DFT results

Task: estimate the DFT (r2SCAN) result for tetragonal YMgPd<sub>2</sub> (P4/mmm).
Answer: volume-normalized absorption cross section of a small nanosphere in water (400–700 nm) 29 μm²/μm³ and volume-normalized absorption cross section of a small nanosphere in water (700–1350 nm) 5.7 μm²/μm³